Simulation summary

At the PBEsol level, Ba6MgPbO2 [Fm-3m] (remark: doubtful) shows a ΔH_mix relative to Ba3MgO (Pm-3m) and Ba3PbO (Pm-3m) of 25.42 meV atom⁻¹.